Compound & Symmetry & Case & Functional & Remark & Result \\
\hline
SrV$_{3}$O$_{8}$ (strontium vanadium oxide) & C2/m, No. 12 & (110)-oriented surface, d$_{slab}$ = 9.3 Å & HISS & - & maximum local spin moment 0.687 μB \\
chromium thiochloride & Pmmn, No. 59 & - & rVV10 & - & maximum local spin moment 2.811 μB \\
potassium bromoplatinite & P4/mmm, No. 123 & substitutional S on the Br site (SBr), sublattice concentration 1/16 & r²SCANh & doubtful: the result may have an error that comes from the set-up or the analysis & maximum local spin moment 0.406 μB \\
K$_{2}$MnI$_{5}$ (potassium manganese iodide) & I4mm, No. 107 & (100)-oriented surface, d$_{slab}$ = 4.2 Å & r2SCAN & - & maximum local spin moment 4.101 μB \\
Ni$_{2}$PtF$_{8}$ (nickel platinum fluoride) & - & slab cut parallel to the (001) plane, ~8 Å thick, indexed on the ordered crystal's axes, outermost F replaced by H & PBEsol & - & maximum local spin moment 1.711 μB \\
Np$_{2}$Pd$_{2}$In intermetallic & P4/mbm, No. 127 & (100)-oriented surface, d$_{slab}$ = 7.5 Å & PBEsol+SOC & not the ground state & maximum local spin moment 3.687 μB; largest absolute orbital contribution to an atom's magnetic moment 3.890 μB \\
Co2Pt5Ni5 & C2/m & - & HSEsol & - & maximum local spin moment 2.307 μB \\
Ba$_{3}$Hf$_{2}$VO$_{9}$ (barium hafnium vanadium oxide) & P-3m1, No. 164 & - & HISS & - & maximum local spin moment 0.876 μB \\